Calculated properties

Compound & Case & Theory & Cobalt 3d content of the orbital vacated by vertical electron removal [%] & Carbon 2p content of the orbital vacated by vertical electron removal [%] & √⟨r²⟩ of the orbital emptied upon vertical ionization [Å] \\
\hline
gaseous CoCp(vtms) & name: (cyclopentadienyl)(vinyltrimethylsilane)cobalt & ωB97M-V//ωB97X-D3(BJ) & 72 & 24 & 1.4 \\